DFT results

We ran RPBE on wurtzite magnesium telluride (remark: +5.13 eV on another face) and found that its Ead of C using RPBE is 5.38 eV. We ran r2SCAN+U on MnW7P16O56 [P-1] and found that its density is 4.32 g/cc and its energy above the lowest-energy combination of other phases is 7 meV/atom. When GaY4Ge3 [Pmm2] is calculated with r2SCAN meta-GGA, the volume is 23.0 Å³ per atom. We ran DD-r2SCANH with spin-orbit coupling on CdZn2O3 [Cc] and found that its theoretical E_gap is 2.05 eV. We ran r2SCAN meta-GGA on Nd2O2S [P-3m1] and found that its modulus of rigidity (G) is 60 GPa and its modulus of elasticity is 154 GPa. When In12Y11LaS36 [Pm] is calculated with HSE06+D3, the ΔEf is -1.48 eV/atom. We ran r2SCAN+D4 on the (10-2) facet of Ge3AsTe6 [P21/m] and found that its WF is 4.60 eV. When the (110) facet of Cu2C3S3 [P-1] is calculated with the study of adsorption in HSE06+D4 (starting from r2SCAN's structures), the H adsorption energy (HSE06+D4) is -0.42 eV. We ran r2SCAN meta-GGA on Hf4MgN5 [I4/m] (remark: 96% if the elements aren't told apart) and found that its percentage of total facet area from the dominant form in the equilibrium morphology is 63 %. When the (001) facet of BaSn2O4H2 [P21/m] is calculated with r2SCAN+rVV10, the ionization potential is 5.41 eV. When MoPt2-type Pt2V [Immm] is calculated with r2SCAN meta-GGA, the compression modulus is 240 GPa. When SrGe(PO4)2 [C2/c] is calculated with HSE06 hybrid DFT, the theoretical E_gap is 6.50 eV.